Within rev-vdW-DF2, the band of the symmetric C-H stretch of CH3 bonded to In (2 modes per cell) at the reacting site after the step Hf-O-H* + InMe3 → Hf-O-InMe2* + CH4 (earlier: HfCl4 binds at O-H and loses Cl as HCl, then H2O replaces the grafted group's Cl with OH, releasing HCl (three times)) on α-cristobalite SiO2(101) with 4.9 single silanols per nm² (1.6 nm² cell) (remark: not checked against measurements; the product may have lower forms) is found to have an infrared intensity per cell for polarization perpendicular to the surface of 8.0 km/mol.